crystal & space group & system & method & remark & result \\
\hline
CaTiCd4Sb4 & P2/m & +2.4% uniaxial strain along [010] & PBEsol & - & magnetic moment per atom 0.2 μB/atom \\
glaserite K$_{1.5}$Na$_{0.5}$SO$_4$ & - & pressure: 7.5 GPa & GLLB-SC & - & average electron effective mass 0.57 m_0 \\
Ag$_2$AuSn & F$\bar{4}$3m & - & LDA & - & ΔE$_f$ -0.1 eV atom⁻¹ \\
rutile (titanium(IV) oxide) & - & biaxial ε$_∥$ = -1.5%, (100) plane & rigid-ion Morse (force field) & - & lowest q = 0 optical phonon frequency ν$_{opt}$ (minus sign if imaginary) 221.3 cm⁻¹ \\
ZrMoTe$_4$ & P$\bar{6}$m2 & biaxial ε$_∥$ = +4.5%, (0001) plane & LDA & - & E(ε) − E(0) 37.65 meV atom⁻¹; direction-averaged in-plane stress σ$_{ip}$ (positive for tension) 4.944 GPa \\
La2PbGeO6 & P4/mmm & - & MACE-MPA-0 (machine-learned potential) & - & lowest q = 0 optical phonon frequency ν$_{opt}$ (minus sign if imaginary) -275.1 cm⁻¹ \\
Ba$_3$TiMn$_2$O$_9$ & Cmm2 & - & r2SCAN & - & magnetic moment per atom 0.4 μB/atom \\
GeSb$_2$Se$_4$ & - & 2D slab & PBE & doubtful & ionisation energy 5.6 eV \\